Computed values

CaNiSi2 (space group Cmcm) | SevenNet-l3i5 (machine-learned potential) | wavenumber of the lowest-lying optical phonon at the Brillouin zone centre (negative if imaginary): 88.12 cm^-1
Rb$_{4}$CaCdSn$_{2}$ (space group C2/m, no. 12) | LAK (remark: doubtful: it includes the strain energy of another functional's geometry) | E$_{form}$: -0.21 eV/atom